{"formula": "BaLiP", "sg": "No. 194", "xc": "r²SCAN+rVV10", "energy above hull (E_hull) [meV/atom]": 0.0, "crystal binding energy relative to isolated atoms [eV per atom]": 3.58, "density [g cm⁻³]": 3.82}
{"formula": "ordered CdSe0.5S0.5", "sg": "No. 156", "case": "valence-band holes", "xc": "HSE06+SOC", "S (300 K, doping 1e+18 cm⁻³) [uV/K]": 440, "S (300 K, doping 1e+19 cm⁻³) [uV/K]": 251, "S (300 K, doping 1e+20 cm⁻³) [uV/K]": 115, "S (300 K, doping 1e+21 cm⁻³) [uV/K]": 42}